DFT results

Crystal, Space group, Functional, Calculated min. direct gap [eV]
Ga₂S₂Te, I4₁md, GGA-PBE, 2.051